Computed values

r2SCAN predicts that HfMoB₂ [Amm2] has a D_calc of 10.78 g/cm3, a decomposition energy (negative if stable) of 43 meV/atom, an atomization energy per atom of 6.86 eV atom⁻¹ and an electronic density of states at the Fermi level N(E_F) of 0.12 per eV per atom.
r2SCAN gives CaMg₂Sb₂ [P3̄m1] a D_calc of 3.87 g/cm3, a decomposition energy (negative if stable) of -98 meV/atom and an atomization energy per atom of 3.01 eV atom⁻¹. Measurements on it find a density of 3.95 g/cm³ (Al2CaSi2 type, direct density measurement).
r2SCAN+rVV10 gives BaPb₃Br₄F₄ [P4mm] a D_calc of 7.07 g/cm3, a decomposition energy (negative if stable) of 11 meV/atom and an atomization energy per atom of 4.02 eV atom⁻¹.
r2SCAN gives LiSb(BO₃)₂ [R3̄c] a D_calc of 4.11 g/cm3, a decomposition energy (negative if stable) of 23 meV/atom and an atomization energy per atom of 5.55 eV atom⁻¹.
r2SCAN predicts that LiV₂O₄ [Cm] has a D_calc of 4.00 g/cm3 and an atomization energy per atom of 5.74 eV atom⁻¹.
r2SCAN+U gives V₂B₂O₅ [P2₁] a D_calc of 3.72 g/cm3.
r2SCAN gives Sr₂Be₃O₅ [P321] a D_calc of 3.78 g/cm3, a decomposition energy (negative if stable) of 19 meV/atom and an atomization energy per atom of 5.89 eV atom⁻¹. Experiment gives Sr2Be3O5 (orthorhombic) a density of 3.84 g/cm³ (single crystal, directly measured density).
r2SCAN+U predicts that Cr₂VO₆ [P2₁/c] has a D_calc of 4.75 g/cm3, a decomposition energy (negative if stable) of 34 meV/atom and an electronic density of states at the Fermi level N(E_F) of 0.05 per eV per atom.
r2SCAN gives BaMnBeAs₂ [I4̄m2] a D_calc of 5.38 g/cm3, a decomposition energy (negative if stable) of 51 meV/atom and an atomization energy per atom of 3.80 eV atom⁻¹.
r2SCAN gives TiBeSi [P6₃/mmc] a D_calc of 3.74 g/cm3, a decomposition energy (negative if stable) of 36 meV/atom, an atomization energy per atom of 4.94 eV atom⁻¹ and an electronic density of states at the Fermi level N(E_F) of 0.24 per eV per atom.
r2SCAN predicts that Sc2ZrRhC4 [Immm] (no spin) has a D_calc of 5.86 g/cm3, an atomization energy per atom of 6.80 eV atom⁻¹ and an electronic density of states at the Fermi level N(E_F) of 0.242 per eV per atom.
r2SCAN predicts that Ra2FeMoO6 [I4/mmm] has a D_calc of 8.43 g/cm3, an atomization energy per atom of 5.49 eV atom⁻¹ and an electronic density of states at the Fermi level N(E_F) of 0.21 per eV per atom.
r2SCAN gives ThNi₃Pt₂ [Cmmm] a D_calc of 14.19 g/cm3, a decomposition energy (negative if stable) of -13 meV/atom, an atomization energy per atom of 5.89 eV atom⁻¹ and an electronic density of states at the Fermi level N(E_F) of 0.70 per eV per atom.
PBE gives Ta3V2Ga3C [P63/mcm] a D_calc of 11.17 g/cm3, a decomposition energy (negative if stable) of -42 meV/atom, an atomization energy per atom of 6.09 eV atom⁻¹ and an electronic density of states at the Fermi level N(E_F) of 0.28 per eV per atom.
r2SCAN predicts that Li₂ReO₃ [C2/m] has a D_calc of 7.98 g/cm3, a decomposition energy (negative if stable) of 15 meV/atom and an electronic density of states at the Fermi level N(E_F) of 0.17 per eV per atom.
r2SCAN+rVV10 gives Pb2MnNbO6 [P21/c] a D_calc of 8.63 g/cm3, a decomposition energy (negative if stable) of 24 meV/atom and an atomization energy per atom of 5.46 eV atom⁻¹.
r2SCAN gives HfAuAl [R3m] a D_calc of 11.63 g/cm3, an atomization energy per atom of 5.05 eV atom⁻¹ and an electronic density of states at the Fermi level N(E_F) of 0.17 per eV per atom.
r2SCAN predicts that AgCo₃CrSe₅ [Cm] has a D_calc of 5.50 g/cm3 and an atomization energy per atom of 3.70 eV atom⁻¹.
r2SCAN+U gives CoCrVO₅ [C2/c] a D_calc of 4.25 g/cm3 and a decomposition energy (negative if stable) of 47 meV/atom.
r2SCAN gives Fe₆InAlH₂ [Fm3̄m] a D_calc of 7.33 g/cm3, an atomization energy per atom of 3.87 eV atom⁻¹ and an electronic density of states at the Fermi level N(E_F) of 0.357 per eV per atom.
r2SCAN+rVV10 gives Hg3TcO6 [P-1] a D_calc of 7.61 g/cm3 and an atomization energy per atom of 3.50 eV atom⁻¹.
r2SCAN predicts that MnFe₂B₃ [Pnma] has a D_calc of 6.67 g/cm3, a decomposition energy (negative if stable) of 22 meV/atom, an atomization energy per atom of 5.51 eV atom⁻¹ and an electronic density of states at the Fermi level N(E_F) of 0.47 per eV per atom.
r2SCAN gives Sr₄Cr₃O₇ [Immm] a D_calc of 5.22 g/cm3 and an atomization energy per atom of 5.28 eV atom⁻¹.
PBE gives ZrOs₂ [P6₃/mmc] a D_calc of 15.40 g/cm3, an atomization energy per atom of 8.06 eV atom⁻¹ and an electronic density of states at the Fermi level N(E_F) of 0.85 per eV per atom.